Crystal & Symmetry & Case & Functional & Result \\
\hline
V5InC2 & Immm & - & DFT-HSE06 & near-Fermi-level density of states (DOS, window half-width ≈ 0.2 eV) 0.332 states/eV per atom \\
N & C2221 & at 2 GPa & HSE06+D3 & V/N 16.7 A^3/atom \\